Computed values

* BiAuIn4Se8 (R3m): r2SCAN+rVV10 shifted to the HSE06 gap computed blueshift of the absorption onset from the bandgap 0.26 eV, direct absorption onset at α = 10 μm⁻¹ 1.80 eV, absorption coefficient at 589 nm from direct transitions 14 per μm, theoretical maximum power conversion efficiency of a 0.5 μm thick solar cell from direct absorption 5.0 %
* Nd<sub>2</sub>NCl<sub>2</sub>F (Ibam): r2SCAN meta-GGA shortest Nd–N bond length 2.29 angstrom, shortest Nd–F bond length 2.53 angstrom, shortest Nd–Cl bond length 3.04 angstrom
* CrSn<sub>2</sub> (Fddd): r2SCAN meta-GGA unscreened Drude plasma energy 2.81 eV, lowest-energy plasmon 14.77 eV, plasmonic figure of merit −ε′/ε″ at 633 nm 0.17, solar energy absorption of an opaque layer 34 %, VLT (10 nm film) 15 %, average interband contribution to Im(ε) in the 800–2500 nm range 61
* C7H8FNO2S (P21/c): r2SCAN+rVV10 C 2p orbital occupancy per atom 2.9, occupied C 2p band centre relative to the VBM -4.68 eV, H 1s orbital occupancy per atom 0.6, occupied H 1s band centre relative to the VBM -5.73 eV, O 2p orbital occupancy per atom 4.8, occupied O 2p band centre relative to the VBM -3.29 eV
* Nb<sub>2</sub>VSb (P4<sub>2</sub>/mmc): r2SCAN meta-GGA Nb 4d PDOS at E<sub>F</sub> (states/eV/Nb atom) 0.47, V 3d PDOS at E<sub>F</sub> (states/eV/V atom) 0.69, Sb 5s PDOS at E<sub>F</sub> (states/eV/Sb atom) 0.010, Sb 5p PDOS at E<sub>F</sub> (states/eV/Sb atom) 0.040
* La<sub>3</sub>Rh<sub>3</sub>Ga<sub>8</sub> (Immm): r2SCAN meta-GGA average interband contribution to Im(ε) in the 800–2500 nm range 34
* Li<sub>3</sub>SrTcN<sub>3</sub> (R-3): r2SCAN + SOC r2SCAN-calculated gap including spin-orbit effects 1.06 eV
* PdPt<sub>2</sub>Sn<sub>4</sub> (C2/m): r2SCAN meta-GGA density of electronic states at ε<sub>F</sub> 0.38 per eV per atom